Calculated properties

Compound  Symmetry  System  Theory  Result  experiment
Ge2SnC2  C2/m  -  r2SCAN  lattice constant a 13.77 angstrom; b lattice parameter 3.029 angstrom; c-axis lattice parameter 7.818 angstrom; volumetric mass density 6.436 g cm⁻³; average nearest-neighbor distance 1.883 angstrom; ∠(a, c) of the conventional cell 114.3 deg  -
Ta4CoCu3Al4  Amm2  external pressure of 10 GPa  r2SCAN  lattice constant a 7.893 angstrom; b lattice parameter 4.933 angstrom; c-axis lattice parameter 8.348 angstrom; volumetric mass density 11.05 g cm⁻³; average nearest-neighbor distance 2.501 angstrom; shortest Co–X distance (X in the first shell) 2.344 angstrom  -
Cu2SrSnSe4  I-42m  at 4 GPa  r2SCAN  lattice constant a 6.748 angstrom; c-axis lattice parameter 8.068 angstrom; volumetric mass density 5.869 g cm⁻³; average nearest-neighbor distance 2.556 angstrom; shortest Se–X distance (X in the first shell) 2.475 angstrom; longest Se bond length in the first coordination shell 2.510 angstrom  -
NbMo3S7Se  P3m1  -  r2SCAN+D3(BJ)  lattice constant a 3.226 angstrom; c-axis lattice parameter 24.73 angstrom; volumetric mass density 5.099 g cm⁻³; average nearest-neighbor distance 2.429 angstrom  -
TiCoPtAl  Pmma  uniaxial strain ε = +1.5% along [010]  r2SCAN  lattice constant a 5.451 angstrom; b lattice parameter 3.734 angstrom; c-axis lattice parameter 5.419 angstrom; volumetric mass density 9.901 g cm⁻³; average nearest-neighbor distance 2.561 angstrom; shortest Pt–X distance (X in the first shell) 2.575 angstrom  -
NbIrCo2  Amm2  uniaxial strain ε = -2% along [010]  r2SCAN  lattice constant a 4.243 angstrom; b lattice parameter 5.239 angstrom; c-axis lattice parameter 9.228 angstrom; volumetric mass density 13.05 g cm⁻³; average nearest-neighbor distance 2.544 angstrom; shortest Co–X distance (X in the first shell) 2.498 angstrom  -
Ta5S8  C2/m  external pressure of 1.5 GPa  r2SCAN+D3(BJ)  lattice constant a 25.14 angstrom; b lattice parameter 3.241 angstrom; c-axis lattice parameter 5.722 angstrom; volumetric mass density 8.465 g cm⁻³; average nearest-neighbor distance 2.442 angstrom; shortest S–X distance (X in the first shell) 2.416 angstrom  -
bixbyite diindium trioxide  -  +1.5% equibiaxial strain in (111)  r2SCAN  lattice constant a 10.23 angstrom; volumetric mass density 6.889 g cm⁻³; average nearest-neighbor distance 2.151 angstrom; shortest In–X distance (X in the first shell) 2.127 angstrom; longest In bond length in the first coordination shell 2.256 angstrom; (111) out-of-plane strain -1.444 %  unstrained In2O3 (cubic, Ia-3): a = 10.1 Å (300 K), density = 7.18 g/cm³ (298 K)